First-principles data

An In atom (neighbours O at 2.04, 2.05, 2.06, 2.15 and 2.62 Å; nearest metal In at 3.15 Å; 2.63 Å from the defect) at interstitial H (charge +1; as a hydroxyl; nearest metals Zn at 2.3 Å, Ga at 2.5 Å, In at 2.6 Å, Zn at 2.8 Å and In at 2.9 Å) in low-density a-InGaZnO4 model with ρ = 5.53 g·cm⁻³ was studied in HSE06 ΔSCF on r2SCAN geometries (remark: not checked against measurements; a learned potential made the glass; without the cell's charged background, about 0.2 eV higher per unit of positive charge), where its In 3d core-level binding energy shift relative to the In average in the defect-free film equals 0.67 eV.